MnP-type PtSi, -1.5% biaxial strain in the (100) plane | HSE | electronic density of states near the Fermi level (within about 0.2 eV): 0.197 states/eV per atom | total energy per atom referenced to zero strain: 7.729 meV per atom | average of the two in-plane principal stresses (tension taken as positive): -5.484 GPa
Ta5Mo (space group Cmmm) | r²SCAN | electronic density of states near the Fermi level (within about 0.2 eV): 1.067 states/eV per atom | intraband plasma frequency ω_p (isotropic average): 6.759 eV | product of resistivity and electron mean free path, averaged over directions: 6.186 10⁻¹⁶ Ω m²
W3Ge (space group P4/mmm) | GGA-PBEsol | electronic density of states near the Fermi level (within about 0.2 eV): 0.810 states/eV per atom | ⟨v_F⟩: 4.612 10⁵ m/s | intraband plasma frequency ω_p (isotropic average): 6.390 eV | ω_p (basal plane): 6.155 eV | Drude plasma energy ħω_p along the c axis: 6.834 eV | product of resistivity and electron mean free path, averaged over directions: 6.996 10⁻¹⁶ Ω m²
Mg2Sr (space group Fd-3m) | HSE (remark: doubtful) | electronic density of states near the Fermi level (within about 0.2 eV): 0.745 states/eV per atom